Simulation summary

CsSb(AsO4)2 in P-3 by r2SCAN → energy of formation -1.54 eV/atom
Rb$_2$SiBr$_6$ in Fm-3m by r2SCAN+rVV10 → energy of formation -1.35 eV/atom